Calculated properties

When orthorhombic In2Ti2O7 (space group Pnma, #62) is calculated with r2SCAN, the net magnetization is 0.00 μB/atom.

When the orthorhombic Nd2Au5Zn5 (112) surface (space group Pmmm, #47) is calculated with r2SCAN, the workfunction is 3.87 eV.

We ran r2SCAN+rVV10 on the (001) surface of matlockite-type SrBrF (space group P4/nmm) and found that its E_vac − E_CBM (semilocal DFT) is 2.03 eV and its semilocal IP is 7.70 eV.

We ran r2SCAN on 2H-barium cobaltate and found that its K_0 is 101 GPa.

When monoclinic La8P4Se3 (space group C2/m, #12) is calculated with r2SCAN+rVV10, the volume is 29.4 Å³/atom.

When SrIn2P2 (space group P63/mmc) is calculated with r2SCAN+rVV10, the K_0 is 59 GPa.

We ran r2SCAN on orthorhombic Ru63Ir (space group Fmm2, #42) and found that its ΔE_f is 0.00 eV per atom.

When orthorhombic zinc monoarsenide (ZnAs) (space group Pbca, #61) is calculated with r2SCAN+D4, the K_0 is 76 GPa.